monoclinic AlGaIn₂P₄(010) in No. 8, d_slab = 10.0 Å | HSE06@PBE | electron affinity 3.70 eV
monoclinic SnZnSbP in No. 9 | MACE-MPA-0+D3(BJ) (machine-learned potential) | volume 26.2 Å³/atom
rhombohedral Al₂GaIn₂As₅ in No. 160 | MACE-MPA-0 (machine-learned potential) | energy of formation -0.33 eV/atom
rhombohedral TaCu₃Se₃S in No. 160 | rSCAN (remark: doubtful: it includes the strain energy of another functional's geometry) | energy of formation -0.64 eV/atom
monoclinic Mo₃WS₂Se₆ in No. 8, chromium at the molybdenum position (site 1 of 3), substitution level 1/6 | DFT (PBE) (remark: doubtful: it includes the strain energy of another functional's geometry) | substitution energy 0.88 eV
orthorhombic AlGaTa₂ in No. 47 | DFT (r2SCAN) | density of states within about 0.2 eV of the Fermi level 0.347 states/eV per atom | mean Fermi velocity 6.268 10⁵ m/s
Cu3In2AlO6 in C2/m, neutral O vacancy (next to 2 Al, 1 Cu and 1 In), 36-atom cell | PBEsol0 | calculated widest gap near the Fermi level 3.065 eV | calculated gap between filled and empty levels 3.065 eV
SnSi3O8 in Cmmm | DFT (PBEsol) | calculated widest gap near the Fermi level 3.330 eV | calculated gap between filled and empty levels 3.330 eV